{"compound": "Ca8Pd3Au2", "space_group": "Cmmm", "method": "r2SCAN", "calculated band-gap energy (incl. SOC) [eV]": 0.00}
{"compound": "SrYAuSe3", "space_group": "Cmcm, #63", "method": "r2SCAN + SOC", "VB spin splitting [meV]": 0.00, "valence-band spin-splitting coefficient α [eV Å]": 0.00, "spin splitting ΔCB [meV]": 0.00, "CB spin-splitting coefficient α [eV Å]": 0.00}
{"compound": "ZrTaMo", "space_group": "Imma", "method": "r2SCAN", "Zr-site Vzz [×10²¹ V/m²]": -0.84, "ηQ(Zr)": 0.02, "magnitude of the Zr quadrupole coupling constant [MHz]": 3.57, "highest Zr NQR frequency [MHz]": 1.07, "Ta-site Vzz [×10²¹ V/m²]": -6.13, "ηQ(Ta)": 0.77}
{"compound": "Sr6Mn5O15", "space_group": "R32, #155", "method": "r2SCAN+U", "largest sphere-integrated spin magnetic moment [Bohr magnetons]": 4.14}
{"compound": "Y3ZrPt12", "space_group": "P4/mmm, #123", "method": "r2SCAN", "spectral reflectance R(λ) at 450 nm [%]": 64, "spectral reflectance R(λ) at 550 nm [%]": 61, "spectral reflectance R(λ) at 633 nm [%]": 55, "spectral reflectance R(λ) at 650 nm [%]": 54}
{"compound": "CaCoIrGe2", "space_group": "I-4m2", "method": "r2SCAN", "average Ca Bader charge [e]": 1.42, "average Co Bader charge [e]": -0.06, "average Ir Bader charge [e]": -1.07, "average Ge Bader charge [e]": -0.14}
{"compound": "lanthanum calcium oxoborate", "space_group": "Cm, #8", "method": "r2SCAN", "electron occupation of the 2p subshell per oxygen atom": 5.1, "occupied O 2p band centre relative to the VBM [eV]": -2.32}
{"compound": "CsBiCuBr6", "space_group": "P1", "method": "r2SCAN+U+rVV10", "occupied Cu 3d band centre relative to the VBM [eV]": -3.45, "electron occupation of the 4p subshell per bromine atom": 5.4, "occupied Br 4p band centre relative to the VBM [eV]": -1.69}
{"compound": "Cu2RhO2(SeO4)", "space_group": "C2/c, #15", "method": "r2SCAN", "local magnetic moment on Cu [Bohr magnetons]": 0.34, "local magnetic moment on Rh [Bohr magnetons]": 0.06}
{"compound": "MgCrSF5", "space_group": "P1, #1", "method": "r2SCAN+U", "incompressibility [GPa]": 13}
{"compound": "Ta2NbRh3", "space_group": "P4/mmm", "method": "r2SCAN", "remark": "metallic, and in good metals electrons carry most of the heat", "Pugh ratio (K/G)": 2.90, "longitudinal acoustic velocity [km s⁻¹]": 5.18, "vt [km s⁻¹]": 2.52, "Debye sound velocity vD [km s⁻¹]": 2.83, "ΘD [K]": 337, "minimum lattice thermal conductivity [W/m-K]": 0.91}
{"compound": "Sr2ZnTe3", "space_group": "Pnma", "method": "r2SCAN+rVV10", "volume per atom [Å^3/atom]": 32.4}